First-principles data

W₁₇InAs₂ (space group P4/mmm, no. 123); r²SCAN; E_form 0.03 eV per atom
Sr₈NiFe₆RhO₂₄ (space group P4/mmm, no. 123); r²SCAN; E_form -2.17 eV per atom
CrSn2O4(PO4)2 (space group P-1); r2SCAN+rVV10; E_form -2.08 eV per atom
Li2BeGeSe4 (space group I-4); r2SCAN+rVV10; E_form -0.92 eV per atom
Rh₂GeSb (space group Pmc2₁, no. 26); r²SCAN; E_form -0.55 eV per atom
Mg3In4Ga (space group I4/mmm); r²SCAN; E_form -0.08 eV per atom
LaRuAl (space group P4/nmm, no. 129); r²SCAN; E_form -0.50 eV per atom
Ca₃AgSi₃ (space group C2/m, no. 12); r²SCAN; E_form -0.53 eV per atom
CaMg₁₅Ge₁₆AsN₃₁ (space group P1, no. 1), spin polarisation off; r²SCAN; E_form -0.68 eV per atom
KU₂N₂Te₂ (space group I4/mmm, no. 139); r²SCAN; E_form -1.55 eV per atom
AgCu2TaTe2S2 (space group P2); r²SCAN; E_form -0.51 eV per atom
MgTiON (space group P4/nmm, no. 129); r²SCAN; E_form -2.44 eV per atom
Ni₅Mo₂TeO₁₄ (space group R3, no. 146); r2SCAN+U+rVV10; E_form -1.44 eV per atom
RbAsS₆ (space group Pc, no. 7); r2SCAN+rVV10; E_form -0.36 eV per atom
CuSc2InS4 (space group Pmma); r2SCAN+rVV10; E_form -1.51 eV per atom
CsSbSe₂ (space group P2₁/c, no. 14); r²SCAN; E_form -0.82 eV per atom
CuInPb₂ (space group P4/nmm, no. 129); r²SCAN; E_form 0.06 eV per atom
LiCu₃AlSbO₆ (space group P-6c2, no. 188); r²SCAN; E_form -1.66 eV per atom
La3GeTe2 (space group I4/mmm); r2SCAN+rVV10; E_form -1.61 eV per atom
Sr₃PbSe₄ (space group P4/nmm, no. 129); r2SCAN+rVV10; E_form -1.96 eV per atom
SrCa2SnTe4 (space group Fmm2); r²SCAN; E_form -1.51 eV per atom
BiSc₄Se₃ (space group P4/nmm, no. 129); rev-vdW-DF2; E_form -1.40 eV per atom
HfSnS₃ (space group Pnma, no. 62); r2SCAN+rVV10; E_form -1.30 eV per atom
hcp iron; r²SCAN; E_form 0.17 eV per atom
cubic SrSnO3 (space group Pm-3m); r2SCANh; E_form -2.45 eV per atom
Ba₃Pd₂ (space group C2/m, no. 12); r²SCAN; E_form -0.49 eV per atom
La₂Zr₂O₅S₂ (space group I4/mmm, no. 139); r²SCAN; E_form -3.41 eV per atom
CaZn(SO4)2 (space group C2/m); HSE; E_form -1.89 eV per atom
LiCa7Mn8Te8O48 (space group P312); r2SCAN+U; E_form -1.97 eV per atom
Be₁₃C₅N₂ (space group C2, no. 5); r2SCANh; E_form -0.50 eV per atom
Zn₁₁Fe₆Ti₆O₃₂ (space group R32, no. 155); r2SCAN+U; E_form -2.23 eV per atom
Sr₂NiF₆ (space group Pbca, no. 61); r2SCAN+U+rVV10; E_form -3.59 eV per atom